Calculated properties

thallium(III) oxide (Tl2O3) [#206] (spin-paired calculation) was studied in HSE06, where its calculated band gap Eg equals 0.29 eV. Experiment gives Tl2O3 (Ia-3) an optical gap of 1.6 eV.
ZrTaN3 [#62] was studied in HSE06, where its calculated band gap Eg equals 0.47 eV.